Formula & Symmetry & System & Method & Remark & Result \\
\hline
trigonal O$_{8}$Re$_{2}$W & P$\bar{3}$m1 & - & HSE06 & doubtful: it includes the strain energy of another functional's geometry & formation energy per atom -1.45 eV per atom \\
cubic AlCu$_{2}$ & Fm$\bar{3}$m & - & r²SCAN & - & atomic volume 14.9 A^3/atom \\
cubic Hg$_{3}$Se$_{4}$Zn & P$\bar{4}$3m & - & r²SCAN & - & volumetric mass density 7.346 g/cm3; mean nearest-neighbour (NN) spacing 2.549 Å; lattice parameter along the a axis 6.057 Å; mean bond length at the Zn site for 4-fold coordination 2.473 Å; mean bond length at the Hg site for 4-fold coordination 2.676 Å \\
tetragonal AgHfLi$_{2}$NaS$_{4}$ & P$\bar{4}$2m & - & HSE06 & - & calculated band gap 3.75 eV \\
rhombohedral Co$_{3}$GaSc$_{2}$ & R$\bar{3}$m & +0.5% uniaxial strain along [1-100] & r²SCAN & - & frequency of the lowest Γ-point optical mode (negative values denote imaginary frequencies) 85.80 cm-1 \\
La2O2BrI & P4mm & - & rVV10 & - & calculated band gap 3.26 eV \\
tetragonal CaS$_{4}$Sr$_{3}$ & P4/mmm & -1.5% biaxial strain in the (100) plane & r²SCAN & - & atomic volume 26.0 A^3/atom \\
rhombohedral GePb$_{2}$Si$_{7}$ & R3m & - & PET-OMAD-S (machine-learned potential) & - & atomic volume 23.7 A^3/atom \\
hexagonal CoRu$_{2}$ & P$\bar{6}$2m & - & HSE06 & - & DOS within ~0.2 eV of E$_{F}$ 0.766 states/eV per atom \\
cubic Au$_{2}$NiZn & Fm$\bar{3}$m & - & HSE06 & - & atomic volume 14.8 A^3/atom \\
TaNiSi & F-43m & - & TM & - & atomic volume 14.7 A^3/atom \\
rhombohedral CGeZr$_{2}$ & R3m & on the lattice of Ti2GeC & r2SCAN+SOC & - & DOS within ~0.2 eV of E$_{F}$ 0.364 states/eV per atom; mean Fermi velocity ⟨v$_{F}$⟩ 5.656 10⁵ m/s \\
triclinic Al$_{2}$As$_{2}$GaSb & P1 & - & MACE-MPA-0 (machine-learned potential) & - & speed of sound (longitudinal, polycrystalline) 4.965 km/s; speed of sound (shear waves, polycrystal) 2.710 km/s; elastic-constant Debye temperature T$_{D}$ 306.1 K \\
rhombohedral As$_{2}$Au$_{3}$H$_{3}$La$_{3}$Sb & R3 & - & PBEsol+D3(BJ)+SOC & - & calculated band gap 0.40 eV \\
orthorhombic Au$_{3}$Cu$_{5}$ & Cmmm & at 9 GPa & rev-vdW-DF2 & - & DOS within ~0.2 eV of E$_{F}$ 0.280 states/eV per atom \\
CrB-type CoY & Cmcm & - & r²SCAN & - & DOS within ~0.2 eV of E$_{F}$ 0.985 states/eV per atom; mean Fermi velocity ⟨v$_{F}$⟩ 1.807 10⁵ m/s \\
YZr2Al & P4/mmm & - & SevenNet-l3i5 (machine-learned potential) & - & frequency of the lowest Γ-point optical mode (negative values denote imaginary frequencies) 94.44 cm-1 \\
Cs2Na2Mg4As3P & I4mm & - & r²SCAN & - & m$_{e}$* 0.19 m_0 \\
In2GaPSb2 & P-4m2 & - & PBEsol & - & atomic volume 29.4 A^3/atom \\
orthorhombic Co$_{2}$HfIn & Immm & - & LDA & - & DOS within ~0.4 eV of E$_{F}$ 0.719 states/eV per atom; spin polarisation near the Fermi level 10.06 %; highest spin moment of any atom 0.513 Bohr magnetons \\
hexagonal RbS$_{2}$Y & P6$_{3}$/mmc & +2.25% biaxial strain in the (10-10) plane, other dimensions held & HSE06 & without LO-TO splitting & highest Γ-point phonon frequency 305 cm-1 \\
rhombohedral HfNa$_{2}$O$_{6}$S & R$\bar{3}$ & - & HSE06 & - & frequency of the lowest Γ-point optical mode (negative values denote imaginary frequencies) 52.22 cm-1 \\
monoclinic Ag$_{4}$CaSr$_{5}$Zn$_{2}$ & C2/m & at 4 GPa & SevenNet-0 (machine-learned potential) & - & atomic volume 26.6 A^3/atom \\
orthorhombic AlCuLa & Imm2 & - & PET-OMat-S (machine-learned potential) & - & bulk elastic modulus 46 GPa \\
hexagonal BaBrHO & P6$_{3}$mc & - & HISS+SOC & - & calculated smallest direct gap 6.247 eV \\
zinc monoxide (ZnO) & - & +6.75% shear strain between [0001] and [1-100] & PBEsol+D3 & - & E(ε) − E(0) 3.831 meV per atom; shearing stress 1.496 GPa \\
AuCuAl2O4 & P-6m2 & - & PET-MAD-S 1.6 (machine-learned potential) & - & bulk elastic modulus 176 GPa \\
YCrF6 & Fm-3m & - & r²SCAN & - & frequency of the lowest Γ-point optical mode (negative values denote imaginary frequencies) -27.35 cm-1 \\
WSi & Amm2 & - & PBEsol & - & calculated band gap 0.00 eV \\
AlNbO4 & F-43m & - & PBEsol & - & Poisson's ratio from the Hill-averaged bulk and shear moduli 0.399; speed of sound (longitudinal, polycrystalline) 7.552 km/s; speed of sound (shear waves, polycrystal) 3.092 km/s; elastic-constant Debye temperature T$_{D}$ 362.9 K \\
monoclinic BiI$_{6}$Rh & C2 & - & LDA & without LO-TO splitting & highest Γ-point phonon frequency 222 cm-1 \\
cubic Ba$_{2}$GaO$_{6}$Sb & Fm$\bar{3}$m & - & PBEsol & without LO-TO splitting & highest Γ-point phonon frequency 710 cm-1 \\